[HSE06] InCdLiSe3 (space group Cm, no. 8), +2% (010) biaxial strain: maximum distance from Cd to its first-shell neighbors = 2.733 Å, ε⊥ (normal to the (010) plane) = -1.294 %
[HSE06] Cd3HgTe4 (space group Fmm2): maximum distance from Cd to its first-shell neighbors = 2.842 Å
[HSE06] HgMgCd4Se4Te2 (space group Pmm2, no. 25): maximum distance from Cd to its first-shell neighbors = 2.811 Å